Computed values

Calculations on the etch step (*O)2SiF2 + CF4(g) → (*O)SiF3 + *OCF3 (CF4 breaking the Si-O back bond; once the site has reacted with 1 HF) on SiO2(101) (α-cristobalite, 4.9 F/nm²) (1.63 nm² slab model) with r2SCAN+rVV10 yield a r(Si–F) (newly formed bond, product) of 1.56 angstrom and a r(O–C) (newly formed bond, product) of 1.36 angstrom.
With r2SCAN+rVV10, we obtain for the etch step (*Si)2SiF2 + HF(g) + HF(g) → (*Si)SiF3 + *SiH + HF(g) (HF breaking the Si-Si back bond, with a second HF as the proton's relay; once the site has reacted with 1 HF) on Si(100)-(2×1), with one H on each dimer atom (1.18 nm² cell) (remark: other bonds change too) a length of the Si–F bond formed in the reaction, in the product geometry of 1.59 angstrom and a length of the Si–H bond formed in the reaction, in the product geometry of 1.49 angstrom.